We ran DFT-r2SCAN on Bi1 O6 Sb1 Ti1 (No. 149) (at 300 kelvin) and found that its phonon frequency below which 50% of the heat is carried for a grain size of 100 nm is 114 cm-1 and its phonon frequency below which 90% of the heat is carried for a grain size of 100 nm is 412 cm-1.
When Fe1 Mn1 Pt6 (No. 123) is calculated with r²SCAN+SOC, the magnetic anisotropy energy density is -1.04 MJ/m³ and the E_MCA is -0.39 meV per magnetic atom.
We ran vdW-DF-cx on Ce1 Cu2 Si2 (No. 139) and found that its spin moment of cerium is 0.00 μ_B. In experiments on Ce1 Cu2 Si2 (I4/mmm), the ordered moment is 0.1 μB (for Ce, spin-density wave, stoichiometric, approximate, neutron scattering).
When Fe1 Mn1 Nb6 (No. 139) is calculated with DFT-r2SCAN, the mean spins by Hirshfeld partitioning (Mn) is 2.60 μB and the mean spins by Hirshfeld partitioning (Fe) is 2.13 μB.
When ZnGeO₃(0001) (R3̄) on a C(111) (Fd3̄m) substrate is calculated with r²SCAN+rVV10 with HSE06 band edges, the valence-band offset (film minus the substrate) is -0.39 eV and the conduction-band offset (film minus the substrate) is -1.25 eV.
When calcium metavanadate (No. 12) (structure from r2SCAN relaxation) is calculated with G₀W₀@HSE06, the computed band-gap energy is 5.3 eV.
When a TiAl contact on InAlAs₂(110) is calculated with r²SCAN with HSE06 band edges (remark: this method failed a lab check: a barrier's change between two contacts on one III–V crystal; this method failed a lab check: a barrier's change between two nitrides or other such compounds on Si or Ge), the Schottky barrier height for electrons is 0.54 eV and the Schottky barrier height for holes is 0.82 eV.
We ran r²SCAN+rVV10 on alpha-GeTe (R3m) and found that its elastic stiffness constant C33 is 40.3 GPa, its elastic stiffness constant C44 is 34.5 GPa and its elastic stiffness constant C66 is 40.8 GPa.
When C₂₈H₃₇N₃O₉ (No. 1) is calculated with r²SCAN+rVV10 shifted to the HSE06 gap, the photon energy at which the direct absorption coefficient reaches 10 μm⁻¹ is 4.33 eV.
We ran r²SCAN+SOC on breathing pyrochlore CuInCr₄S₈ and found that its orbital contribution to the Cr magnetic moment with spins oriented along the c axis is -0.017 μ_B and its chromium orbital moment m_orb for S ∥ a is -0.017 μ_B.
We ran r²SCAN+rVV10 on the 197Au Mössbauer parameters of thallium tetrachloroaurate (No. 15) and found that its QS(Au) is 0.39 mm/s, its EFG tensor eigenvalue Vzz for Au is 3.47 ×10²¹ V/m² and its ηQ(Au) is 0.60.
When the 197Au Mössbauer parameters of Au2 Pd3 Ta1 (No. 65) is calculated with DFT-r2SCAN, the QS(Au) is -0.86 mm/s, the EFG tensor eigenvalue Vzz for Au is -7.15 ×10²¹ V/m² and the ηQ(Au) is 0.94.
When p-type carriers in Ba3 N2 Sb2 Sr3 (No. 194) is calculated with r²SCAN+SOC (remark: The undoped crystal's own electrons and holes change the coefficient by 10 μV/K or more up to 10¹⁸ per cm³ at 900 K, and the second set's often at heavier doping and lower temperature too. Those values hang on the gap, and on giving electrons and holes the same relaxation time. r2SCAN usually makes a gap too narrow. HSE06 gives these bands a gap of 1.25 eV), the peak relaxation-time-normalized power factor at room temperature is 5.5 ×10¹⁰ W/(m K² s) and the peak relaxation-time-normalized power factor at 600 K is 13 ×10¹⁰ W/(m K² s).
We ran r²SCAN+SOC on AgMnSe2 (P3m1) and found that its magnetic anisotropy energy density is -0.15 MJ/m³ and its E_MCA is -0.080 meV per magnetic atom.
We ran DFT-r2SCAN on a neutral Ta vacancy in Ta2V3Si (P63/mmc) (Ta-rich) (remark: ends as V on Ta's site beside a vacancy of V) and found that its defect formation energy is 3.0 eV.
We ran DFT-r2SCAN on K3 Na1 O8 Os2 (No. 164) and found that its EFG tensor eigenvalue Vzz for Os is -4.72 ×10²¹ V/m² and its ηQ(Os) is 0.01.